Compound & Case & Theory & Remark & Atomic s spin population ρ$_{s}$ in the PAW sphere [electrons] & Atomic p spin population (PAW sphere) [electrons] & d contribution to the atomic spin moment inside the PAW sphere [electrons] \\
\hline
amorphous InGaZnO4 & In atom (neighbours O at 2.10, 2.12, 2.15, 2.23, 2.30 and 2.32 Å; nearest metal In at 2.96 Å; 5.15 Å from the defect) at an O vacancy (charge +1; the missing O was bonded to 1 In, 1 Ga and 2 Zn; nearest metals Ga at 1.9 Å, Zn at 2.2 Å, Zn at 2.3 Å, In at 2.4 Å and Zn at 3.3 Å) & LAK on r2SCAN geometries & a learned potential made the glass; it may ionize in a larger cell; this form is never the stable one in HSE06 & 0.004 & 0.002 & 0.001 \\